First-principles data

## orthorhombic SrPd3B [#74]
vdW-DF2 results
density of electronic states g(E) within roughly 0.2 eV on either side of the Fermi level: 0.306 states/eV per atom

## monoclinic TaNb2Mo3 [#10], -1.5% biaxial strain in the (001) plane
PBEsol results
density of electronic states g(E) within roughly 0.2 eV on either side of the Fermi level: 0.615 states/eV per atom
strain energy E_s: 6.544 meV per atom
average in-plane stress (tensile positive): -4.050 GPa

## Pd5AuBi4 [Immm], +2.25% shear strain between [010] and [001]
rev-vdW-DF2 results
density of electronic states g(E) within roughly 0.2 eV on either side of the Fermi level: 0.469 states/eV per atom

## hexagonal NbRuSi [#189]
mBEEF results
density of electronic states g(E) within roughly 0.2 eV on either side of the Fermi level: 0.693 states/eV per atom

## hexagonal ordered Sn2CTe0.5Se0.5 [#187], at 3 GPa
PBEsol results
density of electronic states g(E) within roughly 0.2 eV on either side of the Fermi level: 0.388 states/eV per atom

## rhombohedral molybdenum disulfide [#166]
MS0 results
density of electronic states g(E) within roughly 0.2 eV on either side of the Fermi level: 0.449 states/eV per atom
average Fermi velocity: 3.534 10⁵ m/s

## tetragonal Sc5OsPd4 [#123]
LDA (VWN) results
density of electronic states g(E) within roughly 0.2 eV on either side of the Fermi level: 0.534 states/eV per atom

## cubic Hg3SnS4 [#221]
PBEsol results
density of electronic states g(E) within roughly 0.2 eV on either side of the Fermi level: 0.189 states/eV per atom
Hill-averaged shear modulus G_H: 27.63 GPa
VRH-averaged elastic modulus E: 74.03 GPa
C11: 124.1 GPa
C12: 53.39 GPa
C44: 23.41 GPa

## MgPt8 [I4/mmm]
PBEsol+SOC results
density of electronic states g(E) within roughly 0.2 eV on either side of the Fermi level: 1.050 states/eV per atom

## tetragonal Sc5P4S [#139], at 3 GPa
PBEsol results
density of electronic states g(E) within roughly 0.2 eV on either side of the Fermi level: 0.198 states/eV per atom

## cubic CuPtAgAl [#216]
PBEsol+SOC results
density of electronic states g(E) within roughly 0.2 eV on either side of the Fermi level: 0.333 states/eV per atom

## rhombohedral Sr4IrAg3 [#166]
r2SCAN+rVV10 results
density of electronic states g(E) within roughly 0.2 eV on either side of the Fermi level: 0.516 states/eV per atom